DFT results

formula, symmetry, system, method, remark, result
F5 Pd1 Rb3, P4/mbm, "O_F center (next to 4 Rb), 1 in 20", r2SCAN+D3(BJ)-ATM, -, total spin magnetic moment of the cell 1 μ_B; largest local magnetic moment (spin contribution) 0.965 μ_B
cubic perovskite rubidium calcium hydride, -, "Ag_Ca center, 1 in 8", LAK, -, total spin magnetic moment of the cell 1 μ_B; largest local magnetic moment (spin contribution) 0.249 μ_B
RbHS, P21/m, "neutral H vacancy, 36-atom cell", DFT-r2SCAN, -, total spin magnetic moment of the cell 0.999 μ_B
ilmenite-type zinc metasilicate, R-3, "Ga_Zn center, 1 in 8", r2SCAN+D3(BJ)-ATM, -, total spin magnetic moment of the cell 1 μ_B; largest local magnetic moment (spin contribution) 0.241 μ_B
zinc-blende CdTe, F-43m, "W substituting for Cd, 1 in 16", DFT-HSE06, "doubtful: the k-mesh, or the interpolation on it, may be too coarse", total spin magnetic moment of the cell 2 μ_B; largest local magnetic moment (spin contribution) 1.540 μ_B
Ag1 F4 Rh1, Cmmm, "Pd_Rh center, 12.5% Pd", rVV10, -, total spin magnetic moment of the cell 0.957 μ_B; largest local magnetic moment (spin contribution) 0.622 μ_B
Cd1 Mg1 Se3 Zn1, P3m1, "As_Se center (next to 1 Cd and 3 Mg), 1 in 12", r2SCAN+D3(BJ), "doubtful: the moment doesn't fit the electron count, so bands are partly filled on this k-mesh", total spin magnetic moment of the cell 0.778 μ_B; largest local magnetic moment (spin contribution) 0.309 μ_B
NaLaTi2O6 (sodium lanthanum titanate), R3, "V_Ti^0 center (site 1 of 2), 40-atom cell", PBEsol+SOC, -, total spin magnetic moment of the cell 3.962 μ_B; largest local magnetic moment (spin contribution) 0.623 μ_B; maximum absolute m_orb over all atomic sites 0.005 μ_B
keatite (SiO2), P43212, "Ga substituting for Si (site 1 of 2), 1 in 12", revTPSS, -, total spin magnetic moment of the cell 1 μ_B; largest local magnetic moment (spin contribution) 0.138 μ_B
chalcopyrite silver indium sulfide, -, "W_In center, 1 in 8", DFT-PBEsol, doubtful: the cell isn't fully relaxed, total spin magnetic moment of the cell 1.059 μ_B; largest local magnetic moment (spin contribution) 0.434 μ_B
Al2 Bi1 La1 O6, Imm2, "P_O center (site 2 of 3), 2.78% P", DFT-r2SCAN, -, total spin magnetic moment of the cell 1 μ_B; largest local magnetic moment (spin contribution) 0.260 μ_B
Sb2 Sn1 Te4, R-3m, "Mn_Sb center, 1 in 8", rVV10, "doubtful: the moment doesn't fit the electron count, so bands are partly filled on this k-mesh", total spin magnetic moment of the cell 4.61 μ_B; largest local magnetic moment (spin contribution) 4.202 μ_B
Ruddlesden–Popper Sr3Ti2O7, I4/mmm, "P substituting for O (site 1 of 3), 1 in 28", r2SCAN+rVV10, -, total spin magnetic moment of the cell 1 μ_B; largest local magnetic moment (spin contribution) 0.443 μ_B
Cu2 Hf1 Se5 Sr2, C2/m, "Co_Cu center, 25% Co", DFT-PBEsol, -, total spin magnetic moment of the cell 2 μ_B; largest local magnetic moment (spin contribution) 1.611 μ_B
Cd8S3Se5, P3m1, "Sb substituting for Se (site 2 of 5), 1 in 15", r2SCAN+rVV10, "doubtful: the moment doesn't fit the electron count, so bands are partly filled on this k-mesh", total spin magnetic moment of the cell 0.556 μ_B; largest local magnetic moment (spin contribution) 0.167 μ_B
kesterite CZTSe, -, "W_Sn center, 1 in 5", DFT-r2SCAN, -, total spin magnetic moment of the cell 2 μ_B; largest local magnetic moment (spin contribution) 1.248 μ_B